Computed values

| compound | symmetry | system | theory | remark | result |
|---|---|---|---|---|---|
| NaGaSe2 | P-3m1 | - | PET-OMat-S (machine-learned potential) | - | heat of formation -0.72 eV per atom |
| Mg2Hg4STe5 | P3m1 | - | r2SCAN+rVV10+SOC | - | heat of formation -0.48 eV per atom |
| Mn2FeGe3 | Cmmm | - | HSE12 | - | theoretical electronic band gap 0.00 eV |
| PtCu2Al | P2/m | - | PET-OMAD-S (machine-learned potential) | - | lowest optical-branch frequency at the BZ center (negative for an imaginary mode) 69.57 cm-1 |
| SrBi2O4 | R-3m | uniaxial [11-20] strain of +4.5%, laterally clamped | rVV10 | - | mean nearest-neighbour distance 2.213 Å; smallest first-neighbour distance of strontium 2.586 Å; longest Sr bond length in the first coordination shell 2.627 Å |
| TiPt3S6Te2 | P3m1 | - | BEEF-vdW | - | DOS near E_F (about ±0.4 eV) 0.721 states/eV per atom; DOS spin polarization near E_F 5.39 %; highest spin magnetic moment among all atomic sites 0.171 μB |
| YIrCoSi2 | I-4m2 | - | DFT-HSE06 | - | heat of formation -0.99 eV per atom |
| TlCoF6 | R-3 | - | DFT-r2SCAN | - | total magnetic moment per atom 0.50 μB/atom |
| CuAgZnSiSTe3 | P1 | - | DFT-PBEsol | - | B_0 59 GPa |
| W4Nb2C3Si3 | P3m1 | - | DFT-PBEsol | without LO-TO splitting | highest-frequency Γ mode without LO–TO splitting 702 cm-1 |
| Ga3NAs2 | I-4m2 | +1.5% biaxial strain parallel to (001), zero out-of-plane strain | DFT-HSE06 | - | theoretical electronic band gap 0.26 eV |
| BaCaPbBi | Pmmm | - | PBEsol+D3(BJ) | - | DOS near E_F (about ±0.2 eV) 0.546 states/eV per atom; Fermi velocity averaged over the Fermi surface 7.194 10⁵ m/s |